compound & symmetry & theory & remark & ΔE_mix vs. Fm3̄m NaH and Fm3̄m KH [meV atom⁻¹] \\
\hline
cubic ordered K₀.₇₅Na₀.₂₅H & Pm3̄m, cubic & LDA & doubtful: it includes the strain energy of another functional's geometry & 34.72 \\